Calculated properties

Within r2SCAN meta-GGA, Fe3Ni5 in P4/mmm (at 6 GPa) is found to have a volume of 11 Å³ per atom.
Within r2SCAN meta-GGA, Fe₁₃Ge₃ in #221 (+1.5% uniaxial strain parallel to [110]) is found to have a volume of 12 Å³ per atom.